{"formula": "YNi5Si3", "sg": "Pnma", "xc": "r2SCAN meta-GGA", "average QTAIM atomic volume of Y [Å³]": 13.7, "average QTAIM atomic volume of Ni [Å³]": 12.5, "average QTAIM atomic volume of Si [Å³]": 12.9}
{"formula": "Sc2Te3", "sg": "Immm", "xc": "r²SCAN+rVV10", "Sc 3d PDOS per atom integrated over occupied states": 1.7, "occupied Sc 3d band center relative to the valence band maximum [eV]": -2.65, "Te 5s PDOS per atom integrated over occupied states": 1.8, "occupied Te 5s band center relative to the valence band maximum [eV]": -11.08, "Te 5p PDOS per atom integrated over occupied states": 4.6, "occupied Te 5p band center relative to the valence band maximum [eV]": -2.66}
{"formula": "FN2Sr2", "sg": "C2/c", "xc": "r2SCAN meta-GGA", "magnitude of e²qQ/h at the N site [MHz]": 2.29, "highest pure quadrupole resonance frequency of nitrogen [MHz]": 1.94, "EFG tensor eigenvalue V_zz for F [×10²¹ V/m²]": -0.94, "F quadrupolar asymmetry parameter η_Q": 0.28}
{"formula": "Sc4PtCu2Ag", "sg": "R-3m", "xc": "r2SCAN meta-GGA", "scandium 3d density of states at the Fermi energy per eV per scandium atom": 0.74, "platinum 5d density of states at the Fermi energy per eV per platinum atom": 0.13, "copper 3d density of states at the Fermi energy per eV per copper atom": 0.12, "silver 4d density of states at the Fermi energy per eV per silver atom": 0.071}
{"formula": "RbInSnF6", "sg": "P312", "xc": "r2SCAN meta-GGA", "volume [Å³/atom]": 20.3}
{"formula": "Rh2Ti2Zn", "sg": "Immm", "xc": "r2SCAN meta-GGA", "EFG tensor eigenvalue V_zz for Zn [×10²¹ V/m²]": 9.29, "Zn quadrupolar asymmetry parameter η_Q": 0.77, "magnitude of e²qQ/h at the Zn site [MHz]": 27.4, "highest pure quadrupole resonance frequency of zinc [MHz]": 7.53}
{"formula": "alpha-N", "sg": "Pa-3", "xc": "r²SCAN+rVV10", "electron DOS mass m_de [m_0]": 3.7, "CB effective density of states at room temperature [cm⁻³]": 1.8e+20, "energy distance from the lowest conduction band to the next [eV]": 0.00, "valence-band hole effective mass [m_0]": 12, "effective hole mass for density of states calculations [m_0]": 32, "N_v at room temperature [cm⁻³]": 4.4e+21}
{"formula": "AgAuBr2Cs4", "sg": "I4/mmm", "xc": "r²SCAN+rVV10", "volume [Å³/atom]": 47.5}
{"formula": "CrZrSnO6", "sg": "P42nm", "xc": "r²SCAN+U", "electron DOS mass m_de [m_0]": 12, "CB effective density of states at room temperature [cm⁻³]": 1e+21, "gap to the next-higher conduction band in the same spin channel [eV]": 0.00, "valence-band hole effective mass [m_0]": 5.9, "effective hole mass for density of states calculations [m_0]": 3.9, "N_v at room temperature [cm⁻³]": 1.9e+20}
{"formula": "Cd2ClP3", "sg": "C2/c", "xc": "r2SCAN meta-GGA", "elastic constant C11 [GPa]": 88.7, "elastic constant C12 [GPa]": 46.5, "elastic constant C13 [GPa]": 25.1, "elastic constant C22 [GPa]": 75.7, "elastic constant C23 [GPa]": 29.3, "elastic constant C33 [GPa]": 84.8}
{"formula": "FeCl4", "sg": "Cmmm", "xc": "r²SCAN+U+rVV10", "g(E_F) [per eV per atom]": 0.42}
{"formula": "InMg6Pd2", "sg": "Immm", "xc": "r2SCAN meta-GGA", "small-sphere absorption in water over the 400–700 nm range [μm²/μm³]": 15, "small-sphere absorption in water over the 700–1350 nm range [μm²/μm³]": 2.5}